At the RPBE//r2SCAN+rVV10 level, the reaction AsH2* + H* → AsH* + H2(g) (elimination from an adsorbed fragment; the group's H leaves with the other site's H) at the two atoms of one dimer (Ge-AsH2 and Ge-H) on otherwise H-covered Ge(001)-2×1 (2.56 nm² cell) (remark: not checked against measurements; the path's product lies well above the lowest) shows an energy change of reaction, final state = separated products of 1.43 eV, a pre-desorption reaction energy (to adsorbed products) of 1.45 eV and an energy cost of desorbing the gaseous product from the surface of -0.02 eV.
According to r2SCAN+rVV10//rev-vdW-DF2, the reaction Al(N(CH3)2)2(Me-amd)* → Al(N(CH3)2)(Me-amd)* + N(CH3)2* on Al/Cu-terminated θ-CuAl2(101) (Me-amd: N,N'-dimethylacetamidinate) (remark: this method puts whole depositions too far uphill) has a reaction energy for separately adsorbed reactants and products of -0.60 eV.
According to RPBE//r2SCAN+rVV10, the reaction Ga-O-H* + Ti(OMe)4 → Ga-O-Ti(OMe)3* + MeOH (next cycle's ligand exchange; following O-H* + GaMe3 → O-GaMe2* + CH4 and then O-GaMe2* + H2O → O-GaMe(OH)* + CH4 and then O-GaMe(OH)* + H2O → O-Ga(OH)2* + CH4; the grafted Ga is bonded to one O and one OH of the surface) on OH-terminated α-cristobalite SiO2(101) with 4.9 OH nm⁻² as single silanols (computational cell spanning 1.63 nm^2) (remark: not checked against measurements; the reference surface relaxed to a lower form; the starting fragment isn't quite the equation's) has an E(separated products) − E(separated reactants) of 0.32 eV, an E(separated products) − E(separated reactants) at the best site found of 0.25 eV, a reaction energy from isolated reactants to adsorbed products (before desorption) of 0.18 eV and a ΔE for desorption of the volatile product of 0.14 eV.
According to r2SCAN+rVV10//rev-vdW-DF2, the reaction MoCp2* → Mo(Cp)* + (Cp)* on Si-terminated Mo5Si3(110) (remark: this method puts whole depositions too far uphill) has a reaction energy for separately adsorbed reactants and products of -0.53 eV.
According to r2SCAN+rVV10//rev-vdW-DF2, the cleavage reaction H2O2(a) → 2 OH(a) on the CH2CHCH2-covered Ir(111) facet (2.9 CH2CHCH2 per square nanometre) (periodic surface cell of 1.03 square nanometres) (remark: not checked against measurements) has a reaction energy for separately adsorbed reactants and products of -2.97 eV.
According to rev-vdW-DF2, the reaction CN* → C* + N* on Si-terminated HfSi(210) (axes b < c < a) (remark: not checked against measurements; the surface itself rearranges) has a reaction energy for separately adsorbed reactants and products of -0.23 eV.
At the RPBE//rev-vdW-DF2 level, the surface reaction SiCl2F* → SiCl2* + F* over ZrSi2(021), Si-terminated, axes c < a < b (remark: not checked against measurements) shows a reaction energy for separately adsorbed reactants and products of -0.11 eV.
According to optB88-vdW//rev-vdW-DF2, the reaction CHCHCCH* + O* → CHCCHC* + OH* on the Rh(100) surface (remark: not checked against measurements) has a reaction energy for separately adsorbed reactants and products of 0.14 eV.
According to rev-vdW-DF2, AlCl2* + NiCl2* -> AlCl3* + NiCl* on Al-terminated NiAl (100) (remark: this method puts whole depositions too far uphill) has a reaction energy for separately adsorbed reactants and products of -0.14 eV.
According to HSE06-D3(BJ)//r2SCAN+rVV10 with a CCSD(T) cluster correction, the etch step (*Si)2(*SiH)SiH + OH(g) → (*Si)2(*SiH)Si• + H2O(g) (OH• taking H) on (2×1) Si(100) with one hydrogen atom chemisorbed on each atom of the surface dimers (lateral cell size: 1.18 nm²) (remark: not checked against measurements) has an E(separated products) − E(separated reactants) of -1.76 eV, a reaction energy from separated reactants to adsorbed products of -1.96 eV and an energy required to desorb the volatile reaction product of 0.20 eV.
According to r2SCAN+rVV10//rev-vdW-DF2, SiCl3F(ads) → SiCl3(ads) + F(ads) on Ti5Si3(0001) with mixed Si/Ti termination (remark: not checked against measurements; run without spin, with rev-vdW-DF2's change with spin added; the program warned about an electronic state) has a reaction energy for separately adsorbed reactants and products of -1.82 eV.
According to PBE0-D3(BJ) on r2SCAN+rVV10 geometries, the reaction Ga-O + CH3OH → Ga-OCH3 + H-O of one molecule with one Ga-O bond in amorphous InGaZnO4 (at one 1.86 Å bond picked as typical, with the attacked Ga bonded to 5 O, and the leaving O to 2 Ga, 1 In and 1 Zn at angles of 91°, 100° and 158° to the bond) (remark: the same calculation in r2SCAN+rVV10 missed its lab check on reaction energies; a learned potential made the glass; other bonds change too; the search is unsure in glasses with a metal; the attacked bond doesn't fully break; includes a lasting rearrangement of the glass) has an energy of reaction from the separated gas molecule and glass, negative when energetically favored of 2.23 eV.
According to optB88-vdW//rev-vdW-DF2, the reaction Al(Cp)* → Al* + (Cp)* on Al/Cu-terminated η2-CuAl(001) (axes b < c < a) (remark: this method puts whole depositions too far uphill) has a reaction energy for separately adsorbed reactants and products of -0.54 eV.
According to optB88-vdW//rev-vdW-DF2, CH2CN* dissociation to CHCN* and H* on NiSi(010) with mixed Ni/Si termination (indexed with b < a < c) (remark: not checked against measurements) has a reaction energy for separately adsorbed reactants and products of 0.38 eV.
According to optB88-vdW//rev-vdW-DF2, the reaction Al(N(CH3)3)* → Al* + N(CH3)3* on Al-terminated D023-ZrAl3(110) (remark: this method puts whole depositions too far uphill) has a reaction energy for separately adsorbed reactants and products of -0.35 eV.
According to RPBE//rev-vdW-DF2, Al(CH3CH(CH2)CH3)F2* decomposition to Al(CH3CH(CH2)CH3)F* + F* over the Al/Ru-terminated (110) surface of RuAl (remark: this method puts whole depositions too far uphill) has a reaction energy for separately adsorbed reactants and products of 0.60 eV.
At the rev-vdW-DF2//r2SCAN+rVV10 level, the etch step (*Si)CH3 → *SiH + CH2(g) (CH2 leaving; once the site has reacted with 2 H2) on 4H-SiC(000-1):H (1 H per top C) (lateral cell size: 0.98 nm²) (remark: r2SCAN+rVV10 missed its lab check on desorption; may include the relief of strain in an etched pit; on the hexagonally stacked one of this polytype's two terraces) shows a reaction energy E_rxn with the separated products as the final state of 4.61 eV.
According to r2SCAN+rVV10//rev-vdW-DF2, SiH2I2* dissociation into SiHI2* and H* on Si-terminated CoSi2(111) with 5.4 preadsorbed Co atoms per nm² (periodic surface cell of 1.12 square nanometres) (remark: not checked against measurements; may include the slab's own magnetism; an adsorbed state may be short-lived; it may split as it lands) has a reaction energy for separately adsorbed reactants and products of -0.70 eV.
According to r2SCAN+rVV10//rev-vdW-DF2, the bond-breaking step CH3OH* → CH3* + OH* on Mo(110) with a pre-adsorbed PhEt layer of 1.7 nm⁻² (1.75 nm² cell, PhEt: ethylbenzene) (remark: not checked against measurements; the search may have missed a lower arrangement of the layer) has a reaction energy for separately adsorbed reactants and products of -2.16 eV.
According to RPBE//r2SCAN+rVV10, the etch step (*As)2(*AsCl)GaCl → the surface without it + GaCl(g) (GaCl leaving; once the site has reacted with 1 Cl2) on (110) face of GaAs with no preadsorbed species (lateral cell size: 1.35 nm²) (remark: not checked against measurements; it's only for a move to another site) has a reaction energy to the pre-desorption adsorbed state of 0.91 eV.
At the r2SCAN+rVV10//rev-vdW-DF2 level, the formation of CH4* and Al* from Al(CH3)* and H* on the Al-terminated Ni2Al3 (10-11) facet (remark: this method puts whole depositions too far uphill) shows a reaction energy for separately adsorbed reactants and products of 0.35 eV.
According to r2SCAN+rVV10, the etch step (*Ge)SiCl3 + *Ge-Cl → *Ge + *Ge + SiCl4(g) (SiCl4 leaving, with a neighbour's Cl; once the site has reacted with 2 Cl2) on (2×1) Si0.5Ge0.5(100) with one chlorine atom chemisorbed on each atom of the surface dimers (at the Si that starts bonded to Cl at 2.07, Cl at 2.07, Cl at 2.08, Cl at 2.68 and Ge at 2.55 Å, whose 2.55 Å bond breaks, 1.22 nm² cell) (remark: this method missed its lab check on desorption; includes the strain of a crowded layer; may include the relief of strain in an etched pit; one random arrangement of the alloy) has a reaction energy E_rxn with the separated products as the final state of -1.55 eV and an energy required to desorb the volatile reaction product of 0.32 eV.
At the rev-vdW-DF2//r2SCAN+rVV10 level, the reaction PH3(g) → PH2* + H* (dissociative adsorption) at two atoms of one trimer (bare As and bare As) on clean InAs(111)B-2×2 (1.92 nm² cell) (remark: not checked against measurements; other bonds change too) shows a reaction energy ΔE, separated reactants → product of 1.26 eV.
At the r2SCAN+rVV10//rev-vdW-DF2 level, Al(acac)(CH3)_ad → Al(acac)_ad + CH3_ad on platinum (111) (acac: acetylacetonate) (remark: this method puts whole depositions too far uphill) shows a reaction energy for separately adsorbed reactants and products of -0.27 eV.
According to HSE06-D3(BJ)//r2SCAN+rVV10, the reaction O-H* + O-InMe2* → (O)2InMe* + CH4 (later ligand exchange; following O-H* + InMe3 → O-InMe2* + CH4; the grafted In is bonded to one O and one OH of the surface) on hydroxylated bixbyite In2O3(111) with 3.4×10¹⁴ cm⁻² bridging OH groups (1.78 nm² simulation cell) (remark: not checked against measurements) has an energy change of reaction to the separated products at the most favorable site identified of 0.54 eV.